Within DFT (r2SCAN), CaHfIr [P4/nmm] is found to have an atomic volume of 24 A^3/atom. gallium sulfide (GaS2) [C2/m, #12] was studied in r2SCAN+rVV10, where its atomic volume equals 19 A^3/atom.